Computed values

r2SCAN predicts that intermetallic Nb5Ir (Cmmm) has an EFG tensor eigenvalue V_zz for Ir of 27.6 ×10²¹ V/m², a (V_xx − V_yy)/V_zz at the Ir site of 0.21, an Ir quadrupolar coupling constant C_Q (absolute value) of 544 MHz and a max. NQR freq. (Ir) of 274 MHz.
r²SCAN+rVV10 gives rubidium potassium gold phosphide (RbK2Au3P2) (R-3m) an EFG tensor eigenvalue V_zz for Au of -52.8 ×10²¹ V/m², a (V_xx − V_yy)/V_zz at the Au site of 0.09, an Au quadrupolar coupling constant C_Q (absolute value) of 699 MHz and a max. NQR freq. (Au) of 350 MHz.
r2SCAN predicts that intermetallic Gd5Pt2In4 (Pbam) has an EFG tensor eigenvalue V_zz for Pt of 37.0 ×10²¹ V/m² and a (V_xx − V_yy)/V_zz at the Pt site of 0.45.
r2SCAN gives intermetallic Sc2Pd9Au (P4/mmm) an EFG tensor eigenvalue V_zz for Au of 1.59 ×10²¹ V/m² and a (V_xx − V_yy)/V_zz at the Au site of 0.00.
r²SCAN+rVV10 predicts that Rb4AuH2F (P2/m) has an EFG tensor eigenvalue V_zz for Au of 4.35 ×10²¹ V/m², a (V_xx − V_yy)/V_zz at the Au site of 0.31, an Au quadrupolar coupling constant C_Q (absolute value) of 57.6 MHz and a max. NQR freq. (Au) of 29.2 MHz.
r2SCAN predicts that intermetallic MgAu2Zn (P4/mmm) has an EFG tensor eigenvalue V_zz for Au of -3.08 ×10²¹ V/m² and a (V_xx − V_yy)/V_zz at the Au site of 0.00.
r²SCAN+rVV10 gives FrHgSbTe3 (P2_1/m) an EFG tensor eigenvalue V_zz for Hg of -6.64 ×10²¹ V/m², a (V_xx − V_yy)/V_zz at the Hg site of 0.54, a Hg quadrupolar coupling constant C_Q (absolute value) of 62.1 MHz and a max. NQR freq. (Hg) of 32.5 MHz.
r2SCAN predicts that Zr6AuZn5 (Immm) has an EFG tensor eigenvalue V_zz for Au of 0.62 ×10²¹ V/m², a (V_xx − V_yy)/V_zz at the Au site of 0.68, an Au quadrupolar coupling constant C_Q (absolute value) of 8.25 MHz and a max. NQR freq. (Au) of 4.43 MHz.